First-principles data

| compound | symmetry | system | functional | me* [m_e] |
|---|---|---|---|---|
| orthorhombic Cs2Cu2ZrTe4 | #21 | - | MS1 | 0.59 |
| C12H16CdN2O8 | C2/m | at 3 GPa | r2SCAN+D3(BJ)-ATM | 1.73 |
| monoclinic C9H14Br6N2O4 | #4 | in the unit cell of C9H14Cl6N2O4 | DFT (LDA) | 1.62 |
| rhombohedral Cd4Be3S6Se | #160 | - | DFT-r2SCAN | 0.26 |
| hexagonal SrHOCl | #186 | +2.25% (11-20) biaxial strain | DFT-PBEsol | 0.40 |
| trigonal LiCaLuF6 | #143 | - | DFT-r2SCAN | 0.58 |
| Ge4Sb2S7 | R-3m | -1% uniaxial strain along [1-100] | r2SCAN+rVV10 | 0.24 |
| BaBiCuSe3 | Cmcm | on the lattice of BaBiCuTe3 | DFT-r2SCAN | 0.30 |
| tetragonal K3In2Br5 | #139 | -2.4% (100) biaxial strain | DFT-r2SCAN | 0.36 |
| YScGaN3 | Imm2 | at 2.5 GPa | DFT-PBEsol | 0.34 |
| Cs3NaSe4 | Immm | on the lattice of Cs3NaTe4 | DFT-r2SCAN | 0.55 |
| orthorhombic GaBN2 | #39 | under 4 GPa | r2SCAN+rVV10 | 0.76 |
| rhombohedral TlAgMnSnCl6 | #146 | - | DFT-r2SCAN | 0.95 |
| orthorhombic LaSO | #64 | - | DFT-PBEsol | 0.63 |
| hexagonal LaAlSiO | #186 | under 7.5 GPa | DFT-r2SCAN | 0.30 |
| trigonal K2AgF3 | #164 | - | DFT-r2SCAN | 0.70 |